DFT results

r2SCAN gives PdPtV (space group Pmmn) (m/n superlattice, m = 2, n = 2) an average distance d_avg from Pd to the 12 nearest atoms of 2.728 Å.